First-principles data

tetragonal Al1 Au3 Pd4 in I4/mmm by PBEsol → phonon-limited resistivity at 300 K 6.0 μΩ cm
tetragonal As1 Cu1 Ga2 S2 in I-4m2 by r2SCAN+D3(BJ)+SOC → volume 19.7 Å³/atom
Ag3Al5 in Amm2 by HSE06 → density of states within about 0.2 eV of the Fermi level 0.232 states/eV per atom
SiGe2 in P-3m1 by PBEsol (remark: without LO-TO splitting) → highest zone-center phonon frequency 462 cm-1